First-principles data

| compound | symmetry | case | functional | remark | result |
|---|---|---|---|---|---|
| LaTaPO | P4/nmm | - | MACE-MPA-0 (machine-learned potential) | without LO-TO splitting | highest optical phonon frequency at Γ 434 cm^-1 |
| RbH₂SI | Pmma | - | r2SCAN+SOC | - | E_form -0.8 eV per atom |
| BiY3Se6 | Pm | - | DFT (LDA) | - | V/N 27 A^3/atom |
| Mg₂ScIn | P4/mmm | - | DFT-PBEsol | - | E_form -0.3 eV per atom |
| ordered Sn₀.₅Ge₀.₂₅Si₀.₂₅O₂ | C2/m | - | DFT-r2SCAN | - | S-wave velocity of the polycrystalline material 4.522 km/s; elastic Debye temperature θD 689.3 K |
| MnFe₂Ni | I4/mmm | - | DFT-PBEsol | doubtful | lowest zone-center optical phonon frequency (negative if imaginary) 197.9 cm^-1 |
| Ba₂Sr₂AsSbBr₂ | P2/m | - | DFT-r2SCAN | - | highest phonon frequency at q = 0 for the cell used in the calculation 145.1 cm^-1; alloy formation enthalpy from the P2/m parent compounds Sr₄AsSbBr₂ and Ba₄AsSbBr₂ 19.99 meV per atom |
| Ag₇Sn | Fm3̄m | +1.5% equibiaxial strain in (111), other strain components zero | SevenNet-0 (machine-learned potential) | - | E_strained − E_unstrained 4.305 meV per atom; direction-averaged in-plane stress σip (positive for tension) 2.336 GPa |
| ZrTiP₂O | C2/m | - | DFT-r2SCAN | - | E_form -1.7 eV per atom |
| Y₂Au₂Ga | Cmmm | - | optPBE-vdW | - | density of states within about 0.2 eV of the Fermi energy 0.652 states/eV per atom |
| AgCuAl₂Se₄ | I4̄ | - | rev-vdW-DF2 | - | V/N 24 A^3/atom |
| LaHfNbO6 | P-31c | +0.5% biaxial strain in the (0001) plane | DFT-HSE06 | - | calculated lowest direct band-gap energy E_dir 5.387 eV |